Task: estimate the HSE result for ordered W0.5Mo0.5Ru3 (P-6m2).
Answer: theoretical band gap 0.00 eV

Task: estimate the HSE result for SrAuAs (P-6m2).
Answer: theoretical band gap 0.00 eV

Task: estimate the mBEEF result for ordered Na2S0.5Se0.5 (P4/mmm).
Answer: mean atomic volume 24.2 Å3/atom

Q: What does r²SCAN give for ordered Sr2.5Ca0.5Ga2As4 (C2)?
A: The mean atomic volume is 26.5 Å3/atom.